First-principles data

formula	symmetry	system	functional	remark	result
Al$_2$LuYO$_6$	I$\bar{4}$2m	-	HSE06@PBE	-	computed smallest direct gap 5.674 eV
Mo2SSe3	-	sheet, +0.8% biaxial strain in its plane	HSE06@PBE	-	computed smallest direct gap 1.840 eV
Mn3Co6Ga2Si	P-3m1	-	GGA-PBE	doubtful: the average over energy may be far from the value at the Fermi level itself, and can even change the other way	spin polarisation near the Fermi level 72.05 %
ScBP$_2$	P3m1	-	PBE+D3(BJ)	-	density 3.490 g/cm³; mean distance to the nearest neighbour 2.245 Å; lattice constant a 3.286 Å; lattice constant c 17.97 Å; mean distance from the Sc site to its first shell of neighbours 2.575 Å
Cd$_3$Cu	Pm$\bar{3}$m	-	PET-OMat-S (machine-learned potential)	-	formation energy 0.09 eV/atom
SnZrS$_4$	-	atomically thin sheet	MACE-MPA-0 (machine-learned potential)	without LO-TO splitting	highest zone-center phonon frequency 299 cm-1
Pt$_2$LaSi	R$\bar{3}$m	-	TPSS	-	density of states within about 0.2 eV of the Fermi level 0.441 states/eV per atom; mean Fermi velocity 6.305 10⁵ m/s
Ba2NiMoSe6	Fm-3m	at 6 GPa	GGA-PBE	doubtful	net magnetic moment 0.14 μB/atom
Ga$_2$InPAs$_2$	Imm2	-	GFN1-xTB (tight binding)	-	bulk modulus 65 GPa
Pb2ZrSnO6	P4/mmm	-	r²SCAN	doubtful	hole mass (harmonic mean over directions) 1.639 m_e
FeMg$_3$Si$_2$O$_8$	Pmc2$_1$	-	r²SCAN	-	volume 10.4 Å³/atom
Ge$_5$SiN$_8$	I$\bar{4}$	-2.4% (001) biaxial strain	PET-MAD-S 1.6 (machine-learned potential)	-	energy relative to the unstrained cell 11.05 meV/atom; mean in-plane stress, positive in tension -6.684 GPa